Calculations on Cu10AlIn (P-62m) (-1% biaxial strain in the (0001) plane) with r2SCAN yield a strain normal to the (0001) plane of 0.654 %.

With PBEsol, we obtain for AgInTe₂ (P3m1, trigonal) (+1.6% (0001) biaxial strain) a strain normal to the (0001) plane of -1.236 %.

Calculations on Pd₂In₃ (P-3m1, trigonal) (+1.2% (0001) biaxial strain) with r2SCAN yield a strain normal to the (0001) plane of -0.796 %.

Calculations on RhC₆N₆H₃ (P-31m, trigonal) (+2.4% (0001) biaxial strain) with HSE06 yield a strain normal to the (0001) plane of -2.885 %.

With HSE06, we obtain for ZnInAsSe (R3m, rhombohedral) (+3% (0001) biaxial strain) a strain normal to the (0001) plane of -1.742 %.

With r2SCAN, we obtain for Pt9LiAg2 (P-3m1) (+1.6% biaxial strain in the (0001) plane) a strain normal to the (0001) plane of -1.508 %.

Calculations on W₂MoSe₆ (P-6m2, hexagonal) (-1.5% (0001) biaxial strain) with HSE06+D3 yield a strain normal to the (0001) plane of 0.524 %.

Calculations on In₆AlP₅Sb₂ (R3m, rhombohedral) (+1.2% (0001) biaxial strain) with r2SCAN yield a strain normal to the (0001) plane of -0.665 %.

With HSE06, we obtain for KNa₂YCl₆ (R3, rhombohedral) (-1.5% (0001) biaxial strain) a strain normal to the (0001) plane of 1.488 %.

Calculations on AcCd₂BiO₆ (R3, rhombohedral) (-3.6% (0001) biaxial strain) with HSE06 yield a strain normal to the (0001) plane of 4.251 %.

With HSE06, we obtain for Mg₂PbCl₆ (P-31m, trigonal) (+3% (0001) biaxial strain) a strain normal to the (0001) plane of -3.467 %.

With r2SCAN, we obtain for SrCu₆F₈ (R-3, rhombohedral) (+1.5% (0001) biaxial strain) a strain normal to the (0001) plane of -1.818 %.

With r2SCAN, we obtain for Fe₅Co₂Ni (R3m, rhombohedral) (+2.4% (0001) biaxial strain) a strain normal to the (0001) plane of -1.168 %.

Calculations on MgCu₅S₅Se (P3m1, trigonal) (-0.75% (0001) biaxial strain) with r2SCAN yield a strain normal to the (0001) plane of 0.797 %.

With r2SCAN, we obtain for Ni₂CuSn₄ (R-3m, rhombohedral) (+2% (0001) biaxial strain) a strain normal to the (0001) plane of -1.387 %.

Calculations on BC2V6 (R-3) (+0.5% biaxial strain in the (0001) plane) with r2SCAN yield a strain normal to the (0001) plane of -0.206 %.